{"formula": "Mg3MnO4", "sg": "I4/mmm", "xc": "BEEF-vdW", "remark": "not the ground state", "maximum site-projected spin moment [μ_B]": 4.470}
{"formula": "rhombohedral AgInSn", "sg": "R3m, No. 160", "xc": "hybrid DFT (HSE06)", "remark": "doubtful: it includes the strain energy of another functional's geometry", "formation energy per atom [eV atom⁻¹]": 0.10}
{"formula": "Zr5TaCoGa2", "sg": "Ama2", "case": "far pair", "xc": "PBEsol+DMFT", "maximum long-time d-shell magnetic moment in the paramagnetic phase [μ_B]": 0.090, "largest equal-time local magnetic moment of any d shell [μ_B]": 1.448}
{"formula": "FeCo₄Ge", "case": "(100)-oriented film, slab thickness of about 15 Å, indexed in the ordered cell, Co atoms nearest the surface replaced with Ir", "xc": "hybrid DFT (HSE06)", "N(E) within ~0.2 eV of E_F [states/eV per atom]": 0.344, "degree of spin polarisation around E_F [%]": -25.47, "maximum site-projected spin moment [μ_B]": 3.341}
{"formula": "orthorhombic Hf₆TeS", "sg": "I222, No. 23", "xc": "AM05", "N(E) within ~0.4 eV of E_F [states/eV per atom]": 0.749}
{"formula": "triclinic CuInSnTe₃Se", "sg": "P1, No. 1", "xc": "hybrid DFT (HSE06)", "ρ [g/cm³]": 5.668, "average nearest-neighbour interatomic distance [Å]": 2.581, "unit-cell parameter a [Å]": 6.038, "length of lattice vector b [Å]": 6.049, "c-axis length [Å]": 7.384, "mean bond length at the Te site for 3-fold coordination [Å]": 2.736}
{"formula": "orthorhombic HfTiAu₈Zn₆", "sg": "Cmmm, No. 65", "xc": "DFT (r2SCAN)", "reflectance at 589 nm [%]": 67.09, "index of refraction n for 589 nm light": 2.103, "589 nm extinction coefficient": 3.992, "index of refraction n for 193 nm light": 1.169, "193 nm extinction coefficient": 1.664}
{"formula": "(110) tetragonal Co₃Ni₂Si₅ surface", "sg": "P4/mmm, No. 123", "case": "d_slab = 3.9 Å", "xc": "hybrid DFT (HSE06)", "remark": "doubtful: it includes the strain energy of another functional's geometry", "surface energy per unit area [J m-2]": 1.01}
{"formula": "tetragonal MgTi₂Nb", "sg": "P4/mmm, No. 123", "case": "substitutional vanadium on the Ti site, 1/16 substitution", "xc": "DFT (PBEsol)", "N(E) within ~0.4 eV of E_F [states/eV per atom]": 1.240}
{"formula": "Pt2ZnGa2", "sg": "P4/mbm", "xc": "HISS", "N(E) within ~0.2 eV of E_F [states/eV per atom]": 0.145}
{"formula": "(112̄0) trigonal La₂Pt₃NiIn₂ surface", "sg": "P3m1, No. 156", "case": "d_slab = 9.1 Å", "xc": "DFT (PBEsol)", "N(E) within ~0.2 eV of E_F [states/eV per atom]": 0.504}
{"formula": "(101̄0) trigonal palladium trifluoride surface", "sg": "P321, No. 150", "case": "d_slab = 6.3 Å", "xc": "hybrid DFT (HSE06)", "calculated minimum direct energy gap [eV]": 0.722}
{"formula": "tetradymite-type Bi₂Te₂Se", "sg": "R3̄m, No. 166", "case": "substitutional O on the Se site, 1/7 substitution", "xc": "HSE06+D3(BJ)", "energy of substitution [eV]": 0.10}
{"formula": "(110) tetragonal TiTaNbRu₃ surface", "sg": "P4mm, No. 99", "case": "d_slab = 8.6 Å", "xc": "HSE03", "remark": "doubtful: it includes the strain energy of another functional's geometry", "surface energy per unit area [J m-2]": 2.60}
{"formula": "4H-silicon carbide", "sg": "P6₃mc, No. 186", "case": "substitutional Na on the Si site (site 2 of 2), 1/16 substitution", "xc": "DFT (r2SCAN)", "energy of substitution [eV]": 6.79}
{"formula": "orthorhombic LaIn₂S₄", "sg": "Cmmm, No. 65", "xc": "DFT (r2SCAN)", "mean bond length at the La site for 6-fold coordination [Å]": 2.852}
{"formula": "rhombohedral K₃Cu₃P₂", "sg": "R3̄m, No. 166", "case": "neutral vacant Cu site, supercell of 32 atoms", "xc": "DFT (r2SCAN)", "total magnetization of the cell [μ_B]": 0.999, "maximum site-projected spin moment [μ_B]": 0.139}
{"formula": "(112̄0) hexagonal CaY₃ surface", "sg": "P6̄m2, No. 187", "case": "d_slab = 3.6 Å", "xc": "hybrid DFT (HSE06)", "remark": "doubtful: it includes the strain energy of another functional's geometry", "surface energy per unit area [J m-2]": 0.92}
{"formula": "(010) orthorhombic Mg₂Rh₃In surface", "sg": "Cmmm, No. 65", "case": "d_slab = 13.2 Å", "xc": "hybrid DFT (HSE06)", "work function φ [eV]": 4.32}
{"formula": "trigonal RaGaAs", "sg": "P3m1, No. 156", "case": "neutral As antisite on the Ga site, pure-element reservoirs, 27-atom supercell", "xc": "DFT (r2SCAN)", "remark": "doubtful", "defect formation enthalpy ΔH_f [eV]": 0.10}
{"formula": "tetragonal ZrTa₂Ir₉", "sg": "P4/mmm, No. 123", "case": "neutral vacant Ir site (site 2 of 4), pure-element reservoirs, 24-atom supercell", "xc": "OFR2", "remark": "doubtful: it includes the strain energy of another functional's geometry", "defect formation enthalpy ΔH_f [eV]": 3.32}
{"formula": "Y2AuIn8", "sg": "P4/mmm", "case": "neutral Y interstitial, 33-atom cell", "xc": "r2SCAN+D3(BJ)-ATM", "N(E) within ~0.4 eV of E_F [states/eV per atom]": 0.392}
{"formula": "monoclinic Sc₃Cu₄Si₄", "sg": "C2/m, No. 12", "case": "substitutional Ge on the Si site (3-fold site), 1/12 substitution", "xc": "hybrid DFT (HSE06)", "N(E) within ~0.4 eV of E_F [states/eV per atom]": 0.179}
{"formula": "(100) tetragonal BaIn₂Te₄ surface", "sg": "I422, No. 97", "case": "d_slab = 16.9 Å", "xc": "HLE17", "EA [eV]": 5.18}